Calculated properties

At the DD-PBE0 level, a Ge(P) center (next to 4 Ga) in Ga7InP8 [I-4m2] (1 of 16 replaced) shows a computed maximum bandgap in the neighbourhood of the Fermi energy of 1.252 eV, a computed HOMO-LUMO gap of 0.000 eV and a largest local spin magnetic moment μ_spin of 0.175 μB.

According to HSEsol, a neutral Ba vacancy in BaScAsO5 [C2/c] (32-atom cell) has a computed maximum bandgap in the neighbourhood of the Fermi energy of 3.061 eV, a computed HOMO-LUMO gap of 2.314 eV, a net μ_spin per cell of 2 μB and a largest local spin magnetic moment μ_spin of 0.813 μB.

According to HSE06 hybrid DFT, a neutral Rb(Fr) center in F6Fr2GaRb [Fm-3m] (30-atom simulation cell) has a computed maximum bandgap in the neighbourhood of the Fermi energy of 7.958 eV and a computed HOMO-LUMO gap of 7.958 eV.

According to WC, a neutral V(O) center (2-fold site) in Ge2K2O7Pb2 [P-3] (26-atom simulation cell) has a computed maximum bandgap in the neighbourhood of the Fermi energy of 2.781 eV and a computed HOMO-LUMO gap of 2.781 eV.

According to DFT-LDA, rhombohedral BiFeO3 [R3c] has a computed maximum bandgap in the neighbourhood of the Fermi energy of 0.697 eV and a computed HOMO-LUMO gap of 0.697 eV.

According to HSE06 hybrid DFT, Ge7Si3 [Cm] has a computed maximum bandgap in the neighbourhood of the Fermi energy of 1.003 eV and a computed HOMO-LUMO gap of 1.003 eV.

At the DD-r2SCANH level, Bi3InS6 [Cmc21] shows a computed maximum bandgap in the neighbourhood of the Fermi energy of 2.176 eV and a computed HOMO-LUMO gap of 2.176 eV.

At the AM05 level, a Fe(Tc) center in Ca2H6LiTc [Fm-3m] (1 of 4 replaced) shows a computed maximum bandgap in the neighbourhood of the Fermi energy of 0.979 eV and a computed HOMO-LUMO gap of 0.000 eV.